Simulation summary

Cs3Rb3Zn2HgTe3 (No. 44) by HSE06 (remark: doubtful: it includes the strain energy of another functional's geometry) => ΔH_mix relative to CsRbHgTe (F-43m) and CsRbZnTe (F-43m) 0.016 meV/atom